DFT results

At the v2-sregTM level, MnAu2Ag6 (space group No. 2) (-2% uniaxial strain along [100]) shows a magnetic moment of 0.47 μB per atom.